amorphous InGaZnO4 quenched at 270 K/ps, Ga atom (bonded to 5 O; 3.61 Å from the defect) at interstitial H (charge -1; as a hydroxyl; nearest metals Ga at 2.2 Å, In at 2.6 Å, In at 2.6 Å, Zn at 2.9 Å and In at 3.4 Å)
functional: HSE06 on r²SCAN geometries
remark: such values missed their lab check; a learned potential made the glass; it may ionize in a larger cell; metals trap two of the electrons, and in HSE06 such forms are almost never as stable as charge +1
⁷¹Ga NMR quadrupolar coupling parameter C_Q: 12.3 MHz